Within HISS, O interstitial near the amorphous HfO2/amorphous InGaZn4O7 interface (0.5 Å from interface 1 in a-InGaZn4O7, bonded to 2 O for q = +2 and to 2 Hf + 1 Zn for q = -2) (remark: one site in one model; the defect moves or rebonds away from this site; its depth differs with its charge; the same calculation in HSE06 missed its lab check) is found to have a disproportionation energy U_eff for 2 D^q → D^(q+1) + D^(q−1), q = +1 of -1.27 eV and a disproportionation energy U_eff for 2 D^q → D^(q+1) + D^(q−1), q = 0 of 2.08 eV.
gaseous Te(vinyl)2 (name: divinyltellurium) was studied in G0W0@ωB97X-D3(BJ)//ωB97X-D3(BJ) (remark: not checked against measurements), where its binding energy of occupied level 8, counted from the highest, with levels of like energy grouped equals 16.0 eV, its binding energy of occupied level 9, counted from the highest, with levels of like energy grouped equals 17.8 eV, its binding energy of occupied level 10, counted from the highest, with levels of like energy grouped equals 19.2 eV, its binding energy of occupied level 11, counted from the highest, with levels of like energy grouped equals 20.4 eV, its binding energy of occupied level 12, counted from the highest, with levels of like energy grouped equals 24.3 eV and its binding energy of occupied level 13, counted from the highest, with levels of like energy grouped equals 24.7 eV.
Within rev-vdW-DF2, SiH3SiH2SiH2 adsorbate on Co/Si-terminated CoSi(100) with a preadsorbed iPr-amd density of 1.3 nm⁻² (1.56 nm² cell, iPr-amd: N,N'-diisopropylacetamidinate) is found to have a net Bader charge of the adsorbate of -0.20 e, a ΔWF on adsorption of 0.21 eV and a highest unscaled harmonic adsorbate frequency ω_max of 2067 cm⁻¹.
Within BEEF-vdW on rescaled rev-vdW-DF2 geometries, the Cu_Si defect 2.6 Å beneath the Si/Ti-terminated (0001) surface of Ti5Si3 (remark: the same calculation in rev-vdW-DF2 missed its lab check on pure metals) is found to have an energy to replace one silicon atom with copper using the elemental solids as reservoirs of 1.98 eV and an energy change on moving the impurity to this site from an equivalent site 5.1 Å below the surface of -0.19 eV.
Within r2SCAN+rVV10, a surface Hf atom (bonded to 3 O and 4 F, and to I of the adsorbate; 2.3 Å below the adsorbate-free surface's top heavy atom) beside intact adsorbed HfI4 on F-terminated m-HfO2(-111) (18.3 F nm⁻²) (surface concentration Γ = 0.76 nm⁻²) (remark: the surface is metastable, as it has a lower form; at best metastable, as a reacted form is lower; a bond of the surface opens) is found to have a min. Hf-O bond distance of 1.98 Å, a distance from Hf to its farthest bonded O neighbor of 2.26 Å, a min. Hf-F bond distance of 2.12 Å, a distance from Hf to its farthest bonded F neighbor of 2.25 Å and an interatomic distance of the Hf-I bond (substrate to adsorbate) of 2.96 Å.
Within r2SCAN+rVV10, P21/c ZrO2 with 18.8% of the cations replaced by Ho, charge-balanced by O vacancies at 4.69% site concentration (0 GPa, Zr26Ho6O61 quasirandom supercell, single configuration) is found to have a monoclinic β angle of 98.5 ° and a unit-cell volume per cation site of 35.97 Å^3.
Within PBEsol on r2SCAN geometries, palladium diffusion by exchange with a vacancy in Ni2Si (Pnma) (at a Ni lattice site with a paired Ni vacancy, cell axes ordered b < a < c) (remark: not checked against measurements) is found to have a vacancy–solute binding energy, positive for attraction of 0.11 eV.
Within HSE06 on r2SCAN geometries, a Zn atom (bonded to 4 O; 3.68 Å from the defect) at interstitial H (charge -1; as H on metal; nearest metals Ga at 1.6 Å, Zn at 2.3 Å, Zn at 2.4 Å, Ga at 2.7 Å and Zn at 3.1 Å) in amorphous In-Ga-Zn oxide (In:Ga:Zn = 1:3:2) (remark: such values missed their lab check; a learned potential made the glass; usually not the lowest form at this charge) is found to have a ⁶⁷Zn quadrupolar coupling constant C_Q of 27.6 MHz.
The band of the O-H stretch of OH bonded to Si (mixed with the O-H stretch of OH bonded to B and Hf; 2 modes per cell) at the reacting site after the step B-O-H* + HfCl4 → B-O-HfCl3* + HCl (earlier: BCl3 binds at O-H and loses Cl as HCl, then H2O replaces the grafted group's Cl with OH, releasing HCl (twice)) on α-cristobalite SiO2(101) with 4.9 single silanols per nm² (1.6 nm² cell) was studied in rev-vdW-DF2 (remark: the product may have lower forms), where its average length of the stretching bonds equals 0.976 Å.
Within RPBE//rev-vdW-DF2, Ni(CO)4/Si-terminated NiSi2(111) with an Ni precoverage of 15.6 nm⁻² (cell cross-section 1.15 nm^2) (remark: the same calculation in rev-vdW-DF2 missed its lab check on clean surfaces; an adsorbed state may be short-lived; it may split as it lands; it binds differently on the clean surface) is found to have an adsorption energy penalty vs. the clean surface (positive = weaker binding) of -0.12 eV.
Within DFT-r2SCAN, Pt interstitial in a-W64B20N16 (starting positions at the largest voids, after relaxation, mean over sites) (remark: this method missed its lab check; a learned potential made the glass; other atoms move most in some hops; some hops end in hardly any well; single hops understate the barrier to diffusion) is found to have a lowest barrier for a single hop of 2.17 eV and a solution energy at the easiest hop's saddle against bulk Pt of 2.45 eV.
Within DFT-r2SCAN, a vanadium-on-titanium substitution in TiSi (Pnma) (rich limits from the elemental reference phases or the onset of spontaneous vacancy formation, neglecting secondary compound phases) (remark: not checked against measurements) is found to have a heat of solution of bulk vanadium at the Ti-rich limit of 0.86 eV and a heat of solution of bulk vanadium at the Si-rich limit of -0.75 eV.
a 5-atom In cluster on the β-Si3N4(10-10) surface with NH2 and NH groups at 4.5 and 4.5 per nm², respectively (lowest-energy geometry found, no chemical reaction with the support) was studied in rev-vdW-DF2 (remark: the same calculation in r2SCAN+rVV10 missed its lab check), where its binding energy per atom relative to isolated adatoms (positive = bound) equals 0.83 eV, its cluster binding energy per atom with respect to atoms in vacuum (> 0 if bound) equals 1.62 eV and its energy cost of dividing into two surface-bound clusters with 3 and 2 atoms equals 1.56 eV.
Within r2SCAN+rVV10, W/Ir(111) (single adatom, 3% biaxial tensile strain) (remark: the program warned about an electronic state) is found to have a minimum adatom–Ir distance in the ground-state adsorption geometry of 2.34 Å, a height h at the preferred adsorption site, above the top atom of the clean surface of 1.55 Å, a Bader charge at the lowest-energy site of 0.90 e, an absolute Hirshfeld spin moment of the adatom at its most stable site of 0.00 μ_B and a hcp-hollow energy minus fcc-hollow energy of -0.183 eV.
Within TASK, an O-vacancy center (2 adjacent O exchanged for 2 N) near the interface in model 2 of the all-amorphous SiO2-on-InGaZnO4 heterostructure (in the amorphous InGaZnO4, 0.5 Å away from interface 2) (remark: one site in one model; the glass itself may hold the carrier; involves a charge at which two N have bonded as N2 or its anion; the defect moves or rebonds away from this site; a nearby site is lower; a lower state of another sort isn't counted; includes a wider rearrangement of the stack; an unsure charge correction; the same calculation in HSE06 missed its lab check) is found to have an Et − Ev (+5/+3), a-InGaZnO4 of 0.43 eV.
Fe_i diffusion in cubic Y2O3 (path: the lowest for long-range travel, charge 0) was studied in DFT-PBEsol (remark: not checked against measurements), where its migration barrier equals 0.91 eV.